Task: estimate the HSE06 hybrid DFT result for gallium vacancies in GaAs (gallium arsenide) (in the q = -3 charge state) (remark: from a small supercell, whose images affect the defect strongly; a lower structure may have been missed; this charge state may not be the stable one).
Answer: d(vac–As) for the 4 As atoms closest to the vacancy 2.19 Å